Crystal; Space group; Case; Theory; Result
Ag2CdGeSe3Te; Cm; (010) surface, 12.6 Å film; PBEsol; surface energy 0.4 J/m2
Sn5PbTe6; C2/m, monoclinic; -; r2SCAN; "lattice constant a 7.840 Å; lattice constant b 13.58 Å; lattice constant c 7.840 Å; density 6.612 g/cm³; mean distance to the nearest neighbour 3.176 Å; β of the conventional cell 109.5 °"
SnPd6Cr; P4/mmm, tetragonal; Pd_Cr^0, 32-atom cell, from the pure elements; r2SCAN; formation energy 0.4 eV
In7Au2Ba3; C2/m, monoclinic; -; PBEsol; "lattice constant a 10.83 Å; lattice constant b 6.254 Å; lattice constant c 10.30 Å"
CeSb; Fm-3m, cubic; (110) surface, 13.3 Å film; PBEsol; "mean distance to the nearest neighbour 3.101 Å; distance between the film's outermost nuclei 11.19 Å; shortest distance between two atoms 3.045 Å"
Bi2GaZr6; P-62m, hexagonal; Zr_Bi^0, 27-atom cell, from the pure elements; PBEsol; formation energy 2.9 eV
TiVCoAl; F-43m; (110) surface, 4.2 Å film; PBEsol; surface energy 2.2 J/m2
AlB3N2P2; Cm; sheet, 1 layer; r²SCAN+D3(BJ); cleavage energy 0.4 J/m2